First-principles data

r²SCAN+rVV10 run on triclinic Ni2BrCl3 [#2], P-1-ordered, unlike-pair fraction 50% finished: ΔE relative to the P1 ordered structure (50% unlike pairs) = -1.662 meV per atom